clean (111) surface of platinum, reaction HfCp2Cl2 → Hf(C5H5)2Cl* + Cl* (HfCp2Cl2 = dichlorobis(cyclopentadienyl)hafnium), 1.07 nm² of surface per supercell
functional: r2SCAN+rVV10
remark: its electronic state is in doubt; the saddle covers only part of the step; the saddle may be that of another motion
transition-state Bader charge of the reacting Pt atom: -0.05 e
transition-state Bader charge of the reacting Hf atom: 2.16 e
transition-state Bader charge of the reacting Cl atom: -0.44 e